(110)-oriented CoPtAgAl surface in F4̄3m, thickness t = 8.6 Å; r2SCAN (remark: doubtful); electronic DOS in a window of about ±0.2 eV centered on the Fermi energy: 0.436 states/eV per atom; maximum atom-resolved spin moment: 1.858 Bohr magnetons